First-principles data

| Formula | System | Theory | Remark | ⁶⁹Ga nuclear quadrupole coupling eQV_zz/h [MHz] | Asymmetry parameter η |
|---|---|---|---|---|---|
| gallium nitride | defect pair of an In dopant on a Ga site and a vacant Ga site, charge -1, spin 1, about Cs symmetry, nucleus: Ga with 4 N at 1.92 to 1.95 Å, 1.93 Å from the atom with the most spin, mean of 2 alike | HSE06 hybrid DFT | the sign means little, as η is near 1 | -9.59 | 0.98 |